Hf₂SnO₆, atomically thin sheet by PBEsol (remark: doubtful) → hole effective mass (harmonic mean over directions) 3.174 m0